First-principles data

Calculations on a (110) slab of PbBi (space group P4/mmm) (12.5 Å slab) with PBE yield an E_surf of 0.32 J/m².
Calculations on a (001) slab of Al (aluminum) (space group Fm-3m) (10.1 Å slab) with LDA yield an E_surf of 1.12 J/m². Experimentally, Al (Fm-3m) has a mean surface energy of 1.14 J/m² (at 23-32% of melting temperature, possibly oxidized surface, void annealing).
With r2SCAN, we obtain for a (100) slab of LaFeSi (space group P4/nmm) (16.2 Å slab) (remark: doubtful) an E_surf of 1.47 J/m².
With optB88-vdW, we obtain for a (100) slab of RuVO4 (space group Cmmm) (13.0 Å slab) (remark: doubtful: it includes the strain energy of another functional's geometry) an E_surf of 1.30 J/m².
Calculations on a (11-20) slab of Sc2CO (space group P-6m2) (7.5 Å slab) with PBEsol yield an E_surf of 1.31 J/m².
With r2SCAN, we obtain for a (110) slab of TaP (tantalum phosphide) (space group I4_1md) (7.0 Å slab) (remark: doubtful: it includes the strain energy of another functional's geometry) an E_surf of 2.40 J/m².
Calculations on a (0001) slab of phenacite-type germanium nitride (7.8 Å slab) with PBEsol+D3(BJ) (remark: doubtful: it includes the strain energy of another functional's geometry) yield an E_surf of 2.36 J/m².
With PW91, we obtain for the (111) surface of fluorite-type SrCl2 (space group Fm-3m) (12.0 Å film) (remark: doubtful: it includes the strain energy of another functional's geometry) an E_surf of 0.13 J/m².
With PBEsol, we obtain for a (010) slab of GeSi4C (space group Cm) (7.1 Å slab) an E_surf of 1.33 J/m².
With PBE, we obtain for a (010) slab of Bi2Sb2S3Te3 (space group Cm) (8.3 Å slab) (remark: doubtful: it includes the strain energy of another functional's geometry) an E_surf of 0.31 J/m².
With PBE, we obtain for a (001) slab of CoAl5 (space group P2/m) (13.0 Å slab) (remark: doubtful: it includes the strain energy of another functional's geometry) an E_surf of 0.94 J/m².
With PBE+D3, we obtain for a (11-20) slab of Hg2SeTe (space group R3m) (9.0 Å slab) (remark: doubtful: it includes the strain energy of another functional's geometry) an E_surf of 0.34 J/m².
With vdW-DF-C09, we obtain for a (010) slab of TiNbO4 (space group Cmmm) (10.2 Å slab) an E_surf of 0.99 J/m².
Calculations on a (001) slab of Pd3B (space group Pnma) (12.1 Å slab) with PBEsol yield an E_surf of 1.67 J/m².
Calculations on a (110) slab of MnFeNi2 (space group Pmmm) (6.3 Å slab) with MEAM (force field) yield an E_surf of 1.74 J/m².
With PBEsol, we obtain for a (110) slab of ScInN2 (space group P4/mmm) (9.1 Å slab) an E_surf of 1.05 J/m².
With r2SCAN, we obtain for a (001) slab of Ta2NbGe6 (space group C222) (13.6 Å slab) (remark: doubtful: it includes the strain energy of another functional's geometry) an E_surf of 1.91 J/m².
With PBE, we obtain for a (11-20) slab of BaAlSiH (space group P3m1) (10.8 Å slab) (remark: doubtful: it includes the strain energy of another functional's geometry) an E_surf of 0.76 J/m².
With LDA, we obtain for a (11-20) slab of Y4CdAs4S (space group R3m) (6.8 Å slab) (remark: doubtful: it includes the strain energy of another functional's geometry) an E_surf of 0.80 J/m².
With SevenNet-0 (machine-learned potential), we obtain for a (010) slab of orthorhombic zinc monoantimonide (3.9 Å slab) an E_surf of 0.20 J/m².
With PBE, we obtain for a (100) slab of BaFeCoAs2 (space group I-4m2) (5.9 Å slab) (remark: doubtful) an E_surf of 1.18 J/m².
With r2SCAN, we obtain for a (110) slab of thortveitite-type cadmium pyrovanadate (11.1 Å slab) (remark: doubtful: it includes the strain energy of another functional's geometry) an E_surf of 0.55 J/m².
Calculations on the (001) surface of LiAlO2 (space group P41212) (9.4 Å film) with PBEsol yield an E_surf of 1.69 J/m².
Calculations on a (110) slab of HfFeSe (space group F-43m) (10.1 Å slab) with PBE (remark: doubtful: it includes the strain energy of another functional's geometry) yield an E_surf of 1.30 J/m².
With LDA, we obtain for a (010) slab of monoclinic KO3Cl (space group P2_1/m) (11.2 Å slab) an E_surf of 0.31 J/m².
Calculations on a (10-10) slab of C14 Laves phase CaLi2 (space group P6_3/mmc) (10.6 Å slab) with PET-MAD-S 1.6 (machine-learned potential) yield an E_surf of 0.53 J/m².
Calculations on the (11-20) surface of FeCo (space group P-6m2) (4.8 Å film) with PBEsol (remark: doubtful) yield an E_surf of 3.80 J/m².
With PW91, we obtain for the (11-20) surface of ScCuS2 (space group P3m1) (7.5 Å film) (remark: doubtful: it includes the strain energy of another functional's geometry) an E_surf of 0.62 J/m².
Calculations on a (0001) slab of ilmenite-type zinc metatitanate (space group R-3) (4.7 Å slab) with SevenNet-l3i5 (machine-learned potential) yield an E_surf of 0.48 J/m².
With PBE, we obtain for a (110) slab of AuCdSb (space group F-43m) (11.8 Å slab) an E_surf of 0.46 J/m².
Calculations on a (110) slab of FeCo2NiB2 (space group Fmm2) (5.4 Å slab) with PET-OMat-S (machine-learned potential) yield an E_surf of 2.47 J/m².
With PBE, we obtain for the (010) surface of HfZrO4 (space group Pc) (5.1 Å film) an E_surf of 1.47 J/m².